Computed values

| formula | case | functional | remark | result |
|---|---|---|---|---|
| hydroxylated α-cristobalite SiO2(101) with 4.9 single silanols per nm² | reaction O-H* + MoOCl4 → O-MoCl4(OH)* (addition across a double bond), 1.63 nm² surface cell | transition-state theory on r²SCAN+rVV10 | not checked against measurements; a higher saddle may lie on the way | log10 of the rate of crossing the barrier in s⁻¹ (from the gas at 1 Torr, per free site, 100 °C) -2.9; log10 of the rate of crossing the barrier in s⁻¹ (from the gas at 1 Torr, per free site, 200 °C) -2.3; log10 of the rate of crossing the barrier in s⁻¹ (from the gas at 1 Torr, per free site, 300 °C) -1.9; log10 of the rate of crossing the barrier in s⁻¹ (from the gas at 1 Torr, per free site, 400 °C) -1.6; log10 of the rate constant of crossing the barrier in s⁻¹ (from the adsorbed state, 100 °C) -2.0; log10 of the rate constant of crossing the barrier in s⁻¹ (from the adsorbed state, 200 °C) 1.1 |
| clean Si(001)-(2×1) | reaction Si2H6(g) → Si2H5* + H* (dissociative adsorption) at the two atoms of one dimer (bare Si and bare Si), 2.36 nm² surface cell | transition-state theory on r²SCAN+rVV10 | this method missed its lab check on barriers | log10 of the rate of crossing the barrier in s⁻¹ (from the gas at 1 Torr, per free site, 400 °C) 4.1; log10 of the rate of crossing the barrier in s⁻¹ (from the gas at 1 Torr, per free site, 600 °C) 3.5; log10 of the rate of crossing the barrier in s⁻¹ (from the gas at 1 Torr, per free site, 800 °C) 3.1; log10 of the rate of crossing the barrier in s⁻¹ (from the gas at 1 Torr, per free site, 1000 °C) 2.9; log10 of the rate constant of crossing the barrier in s⁻¹ (from the adsorbed state, 400 °C) 10.5; log10 of the rate constant of crossing the barrier in s⁻¹ (from the adsorbed state, 600 °C) 10.8 |